First-principles data

We ran PBEsol on ScZr2N3 (P-3m1) and found that its logarithmic average phonon frequency ω_log is 34.9 meV, its defect-free London length λL is 40 nm, its intrinsic coherence length ξ0 is 152 nm, its superconducting gap anisotropy on the Fermi surface is 44 % and its twice the first moment of the Eliashberg function α²F(ω) is 1073 meV².

When CaYRh4 (F-43m, no. 216) (spin-orbit: if heavy) is calculated with r²SCAN, the logarithmic average phonon frequency ω_log is 15.2 meV, the clean-limit London penetration depth (r2SCAN, with any spin-orbit correction) is 51 nm, the ξ0 (clean limit, r2SCAN + any SOC correction) is 1026 nm and the product λ⟨ω²⟩ of EPC constant and mean square phonon frequency in r2SCAN, with any SOC correction is 116 meV².